Computed values

diamond cubic Si (space group Fd-3m), Au on Si's site next to Ga on Si's site, charge -1, spin 1/2, about Cs symmetry, nucleus: Si with 4 Si at 2.36 Å, 3.83 Å from the atom with the most spin, mean of 2 alike | r2SCAN on HSE06 geometries (remark: the isotropic part lacks core polarization) | isotropic hyperfine constant a(²⁹Si) -29.5 MHz | axial component b of the ²⁹Si hyperfine tensor (A∥ = a + 2b) -4.20 MHz
4H-CSi (space group P6<sub>3</sub>mc), Si<sub>C</sub>-Ti<sub>Si</sub> pair, 4H polytype, charge +3, spin 1/2, on the quasi-cubic site of C and the quasi-cubic site of Si, about Cs symmetry, nucleus: Si with 3 C at 1.78 to 1.88 Å and 1 Ti at 2.25 Å, 2.25 Å from the atom with the most spin | PBEsol on HSE06 geometries (remark: the ground state is unsure; the isotropic part lacks core polarization) | isotropic hyperfine constant a(²⁹Si) 11.5 MHz | axial component b of the ²⁹Si hyperfine tensor (A∥ = a + 2b) 1.82 MHz